Computed values

Within DD-PBE0 on HSE06 geometries, a pair made of a boron substitutional and an oxygen substitutional in cubic diamond (C) (charge 0, spin 1/2, about Cs symmetry, nucleus: C with 4 C at 1.53 to 1.54 Å, 3.71 Å from the atom with the most spin, mean of 2 alike) is found to have an isotropic ¹³C hyperfine coupling a of 11.3 MHz, an axial ¹³C hyperfine coupling b (A∥ = a + 2b) of 1.39 MHz and a net spin on the atom (in its Voronoi cell) of 0.010 electrons.
A pair made of a boron-on-silicon substitution and a magnesium-on-silicon substitution in 4H-SiC (4H polytype, charge -1, spin 1, on the quasi-cubic site of Si and the quasi-cubic site of Si, about C1 symmetry, nucleus: C with 1 B at 1.67 Å, 2 Si at 1.88 to 1.89 Å and 1 Mg at 2.16 Å, with the most spin) was studied in r²SCAN on HSE06 geometries (remark: the ground state is unsure; in a test radical the isotropic part was over 25% off the all-electron value), where its isotropic ¹³C hyperfine coupling a equals 50.9 MHz and its axial ¹³C hyperfine coupling b (A∥ = a + 2b) equals 26.5 MHz.